DFT results

antifluorite Na<sub>2</sub>Te, -1% uniaxial strain along [001]; DFT-PBEsol; bulk modulus 21 GPa
ZrWN [No. 129]; PET-MAD-S 1.6 (machine-learned potential); bulk modulus 178 GPa
Li [No. 225]; DFT (LDA); bulk modulus 16 GPa [experiment: Li (Im-3m): bulk modulus 11.6 GPa (isothermal)]
SrMg<sub>2</sub> Laves phase; DFT-PBEsol; bulk modulus 27 GPa